Computed values

Compound	System	Theory	Remark	Result
an isolated pair of neutral Hf and Os atoms	lowest electronic state found, relative to the separate atoms	scalar-relativistic LDA	not checked against measurements; lacks spin-orbit coupling, which matters here	interaction energy (1.1 Å apart) 152.3 eV; interaction energy (1.2 Å apart) 88.53 eV; interaction energy (1.3 Å apart) 49.70 eV; interaction energy (1.4 Å apart) 25.86 eV; interaction energy (1.5 Å apart) 11.28 eV; interaction energy (1.6 Å apart) 2.489 eV
an isolated pair of neutral He and Sc atoms	lowest electronic state found, relative to the separate atoms	scalar-relativistic MP2	not checked against measurements	interaction energy (0.05 Å apart) 8562.7 eV; interaction energy (0.07 Å apart) 5458.3 eV; interaction energy (0.1 Å apart) 3252.1 eV; interaction energy (0.125 Å apart) 2302.6 eV; interaction energy (0.15 Å apart) 1717.7 eV; interaction energy (0.2 Å apart) 1057.7 eV
pair of neutral Ge and Sb atoms in vacuum	most stable electronic state found, E = 0 for the dissociated atoms	scalar-relativistic MP2	not checked against measurements	interaction energy (1.4 Å apart) 29.19 eV; interaction energy (1.5 Å apart) 18.23 eV; interaction energy (1.6 Å apart) 10.84 eV; interaction energy (1.8 Å apart) 2.525 eV; interaction energy (2 Å apart) -0.869 eV; interaction energy (2.2 Å apart) -2.252 eV
pair of neutral N and Y atoms in vacuum	most stable electronic state found, E = 0 for the dissociated atoms	scalar-relativistic LDA	not checked against measurements	interaction energy (1 Å apart) 35.54 eV; interaction energy (1.1 Å apart) 18.18 eV; interaction energy (1.2 Å apart) 7.949 eV; interaction energy (1.3 Å apart) 1.830 eV; interaction energy (1.4 Å apart) -1.858 eV; interaction energy (1.5 Å apart) -4.031 eV
pair of neutral Ba and Hg atoms in vacuum	most stable electronic state found, E = 0 for the dissociated atoms	scalar-relativistic ωB97M-V	not checked against measurements	interaction energy (1.5 Å apart) 47.60 eV; interaction energy (1.6 Å apart) 33.12 eV; interaction energy (1.8 Å apart) 16.67 eV; interaction energy (2 Å apart) 8.857 eV; interaction energy (2.2 Å apart) 4.978 eV; interaction energy (2.4 Å apart) 2.876 eV
pair of neutral Ca and As atoms in vacuum	most stable electronic state found, E = 0 for the dissociated atoms	scalar-relativistic ωB97M-V	not checked against measurements	interaction energy (1.1 Å apart) 75.46 eV; interaction energy (1.2 Å apart) 49.54 eV; interaction energy (1.3 Å apart) 32.82 eV; interaction energy (1.4 Å apart) 22.03 eV; interaction energy (1.5 Å apart) 14.98 eV; interaction energy (1.6 Å apart) 10.18 eV
pair of neutral Kr and Pd atoms in vacuum	most stable electronic state found, E = 0 for the dissociated atoms	scalar-relativistic r2SCAN	not checked against measurements	interaction energy (2.2 Å apart) 0.049 eV; interaction energy (2.4 Å apart) -0.283 eV
pair of neutral V and Co atoms in vacuum	most stable electronic state found, E = 0 for the dissociated atoms	scalar-relativistic Hartree-Fock	not checked against measurements	interaction energy (0.5 Å apart) 1081.5 eV; interaction energy (0.6 Å apart) 544.2 eV; interaction energy (0.7 Å apart) 293.5 eV; interaction energy (0.8 Å apart) 169.7 eV; interaction energy (0.9 Å apart) 102.3 eV; interaction energy (1 Å apart) 63.25 eV
an isolated pair of neutral Al and Sb atoms	lowest electronic state found, relative to the separate atoms	scalar-relativistic ωB97M-V	not checked against measurements	interaction energy (2 Å apart) 0.356 eV; interaction energy (2.2 Å apart) -1.093 eV; interaction energy (2.4 Å apart) -1.660 eV
pair of neutral Ni and W atoms in vacuum	most stable electronic state found, E = 0 for the dissociated atoms	scalar-relativistic CCSD(T)	not checked against measurements; less sure, as one determinant describes the pair poorly	interaction energy (0.7 Å apart) 715.1 eV; interaction energy (0.9 Å apart) 228.0 eV
an isolated pair of neutral Br and Kr atoms	lowest electronic state found, relative to the separate atoms	scalar-relativistic CCSD(T)	not checked against measurements	interaction energy (2 Å apart) 4.924 eV; interaction energy (2.2 Å apart) 2.407 eV; interaction energy (2.4 Å apart) 1.142 eV; interaction energy (2.6 Å apart) 0.525 eV; interaction energy (2.8 Å apart) 0.228 eV; interaction energy (3 Å apart) 0.087 eV
pair of neutral Mo and Hg atoms in vacuum	most stable electronic state found, E = 0 for the dissociated atoms	scalar-relativistic MP2	not checked against measurements	interaction energy (2.4 Å apart) 0.488 eV; interaction energy (2.6 Å apart) -0.066 eV; interaction energy (2.8 Å apart) -0.252 eV
an isolated pair of neutral Si and Kr atoms	lowest electronic state found, relative to the separate atoms	scalar-relativistic CCSD(T)	not checked against measurements	interaction energy (0.5 Å apart) 1050.8 eV; interaction energy (0.6 Å apart) 594.8 eV; interaction energy (0.7 Å apart) 355.3 eV; interaction energy (0.8 Å apart) 228.5 eV; interaction energy (0.9 Å apart) 154.6 eV; interaction energy (1 Å apart) 107.3 eV
pair of neutral H and Re atoms in vacuum	most stable electronic state found, E = 0 for the dissociated atoms	scalar-relativistic r2SCAN	not checked against measurements	interaction energy (0.07 Å apart) 8175.5 eV; interaction energy (0.1 Å apart) 4657.7 eV; interaction energy (0.125 Å apart) 3190.7 eV; interaction energy (0.15 Å apart) 2286.6 eV; interaction energy (0.2 Å apart) 1272.1 eV; interaction energy (0.25 Å apart) 771.9 eV
pair of neutral Rb and La atoms in vacuum	most stable electronic state found, E = 0 for the dissociated atoms	scalar-relativistic PBE0	not checked against measurements	interaction energy (0.35 Å apart) 8097.3 eV; interaction energy (0.4 Å apart) 5532.2 eV; interaction energy (0.45 Å apart) 3942.7 eV; interaction energy (0.5 Å apart) 2915.3 eV; interaction energy (0.6 Å apart) 1690.5 eV; interaction energy (0.7 Å apart) 995.2 eV
pair of neutral P and Mn atoms in vacuum	most stable electronic state found, E = 0 for the dissociated atoms	scalar-relativistic ωB97M-V	not checked against measurements	interaction energy (0.2 Å apart) 7229.5 eV; interaction energy (0.25 Å apart) 4628.9 eV; interaction energy (0.3 Å apart) 3037.6 eV; interaction energy (0.35 Å apart) 2057.3 eV; interaction energy (0.4 Å apart) 1445.5 eV; interaction energy (0.45 Å apart) 1046.0 eV